First-principles data

According to r2SCAN+rVV10, a surface W atom (bonded to H and 10 W, and to C of the adsorbate; level with the adsorbate-free surface's top heavy atom; one of 3 alike) beside reacted GaMe3 (split into CH3Ga (on W) and 2 × CH3 (on W)) on adsorbate-free W(110) (θ = 0.88 nm⁻²) (remark: other products may be lower) has a d_W-H of 2.22 Å, a length of the shortest tungsten–tungsten bond of 2.70 Å, a maximum W–W bond length of 3.16 Å and an interatomic distance of the W-C bond (substrate to adsorbate) of 2.43 Å.